DFT results

Compound & Symmetry & Case & Functional & Result \\
\hline
GaAl$_4$As$_3$Sb$_2$ & I-4m2, #119 & - & HSE06 & enthalpy of formation -0.4 eV atom⁻¹ \\
Sr$_2$Ca$_2$Bi$_2$S & I4/mmm, #139 & - & r2SCAN & enthalpy of formation -1.5 eV atom⁻¹ \\
TiMn$_2$Al & P4/mmm, #123 & substitutional Co on the Mn site, 1 out of 16 & PBEsol & cell length a 4.076 angstrom; cell parameter along the c axis 3.041 angstrom; average of the 8 shortest interatomic distances from the doping site 2.525 angstrom; volume change per atom -0.611 % \\
(11-20)-oriented KLuO$_2$ surface & R-3m, #166 & film 6.7 angstroms in thickness & PBEsol & electron affinity (EA) 1.4 eV \\
Ba$_2$TiNbO$_6$ & P4/mmm, #123 & neutral native Nb interstitial, 30-atom supercell & LAK & average DOS within approximately ±0.4 eV of the Fermi level 0.268 states/eV per atom \\
Ti$_3$C$_2$O & C2/m, #12 & neutral Ti vacancy (site 2 of 2), 36-atom supercell & r2SCAN & average DOS within approximately ±0.4 eV of the Fermi level 0.286 states/eV per atom \\
(10-10)-oriented ZrNi$_3$Ge$_2$ surface & P6$_3$/mmc, #194 & film 6.8 angstroms in thickness & HSE06 & average DOS within approximately ±0.2 eV of the Fermi level 0.460 states/eV per atom \\
BaMgAuGa$_2$ & Imm2, #44 & - & PBEsol & lowest optical-branch frequency at the BZ center (negative for an imaginary mode) 64.95 cm⁻¹ \\